HSE06 hybrid DFT predicts that Sc$_{5}$Co$_{4}$Pt (P4/mmm, no. 123) has a shear sound speed (polycrystalline) of 3.256 km s⁻¹ and a Debye temperature from elastic constants of 418.1 K.

HSE06 hybrid DFT gives YIn2AlN4 (Pm) a ΔE$_{f}$ of -0.67 eV/atom.

HSE06 hybrid DFT predicts that CuAgHgSiSeTe3 (P1) (on the lattice of NaAgHgSiSeTe3) has a computed bandgap energy of 0.82 eV.

mBJ predicts that MgCd2Zn2Te5 (I-4m2) has a hole conductivity effective mass (directional harmonic mean) of 0.388 m_0.

HSE06 hybrid DFT gives TiCr$_{5}$ (C2/m, no. 12) ((010) in-plane biaxial strain of -0.8%) a computed bandgap energy of 0.00 eV.

r2SCAN meta-GGA gives TiGeTe$_{4}$ (P2$_{1}$2$_{1}$2, no. 18) (remark: doubtful: the cell and its end members may not have kept one structure) a GeTe$_{2}$–TiTe$_{2}$ mixing energy (Pbcn endmembers as reference) of 24.98 meV atom⁻¹.

r2SCAN meta-GGA predicts that ScZrMn$_{4}$ (F$\bar{4}$3m, no. 216) (remark: doubtful) has a Poisson's ratio (Hill) of 0.214, a longitudinal sound speed in the polycrystalline material of 5.295 km s⁻¹, a shear sound speed (polycrystalline) of 3.194 km s⁻¹ and a Debye temperature from elastic constants of 404.4 K.

DFT (PBEsol) predicts that Pd$_{3}$Ni$_{3}$Cu$_{2}$AuIn$_{3}$ (P$\bar{1}$, no. 2) has a G$_{VRH}$ of 61.96 GPa, a Young's modulus (Voigt–Reuss–Hill average) of 165.2 GPa, a highest Gamma-point phonon wavenumber of the calculated cell of 234.8 cm⁻¹, a PdNiAuIn–PdNiCuIn mixing energy (Pmmm endmembers as reference) of 9.025 meV atom⁻¹, a Poisson's ratio (Hill) of 0.333 and a longitudinal sound speed in the polycrystalline material of 4.703 km s⁻¹.